Calculated properties

When Sc3SeS (P2/m, no. 10) is calculated with r²SCAN+SOC, the DOS within ~0.2 eV of E_F is 0.761 states/eV per atom.

We ran r2SCAN on MgBi2O6 (P-31m) (remark: doubtful) and found that its hole effective mass (harmonic mean over directions) is 3.994 m₀.

We ran PBEsol on Cs2SCl4IBr (I4mm) and found that its heat of formation is -1.08 eV/atom.

We ran OFR2 on Mn8CN (Fm-3m, no. 225) and found that its magnetic moment per atom is 2.13 μB/atom.